Calculated properties

| Formula | Space group | Functional | Average volume per atom [Å3/atom] |
|---|---|---|---|
| MgLa2CoCd | P4/mmm | mBEEF | 26.8 |